First-principles data

When neutral v_Sn in ordered Ge0.5SiSn0.5C (I-4m2) (30 atoms per supercell, pure elements as reference) is calculated with GGA-PBEsol, the formation energy is 2.88 eV.